Task: estimate the DFT-r2SCAN result for a Ga vacancy near the interface of Al2O3 on As-terminated In0.5Ga0.5As(001) (5.4 Å into the In0.5Ga0.5As from interface 1, the upper As-terminated (001) face of In0.5Ga0.5As against Al2O3) (remark: one site in one model; one charge is only metastable; the same calculation in HSE06 missed its lab check).
Answer: thermodynamic charge-state transition energy (-1/-2) from the valence band top of In0.5Ga0.5As 0.27 eV and thermodynamic charge-state transition energy (-2/-3) from the valence band top of In0.5Ga0.5As 0.35 eV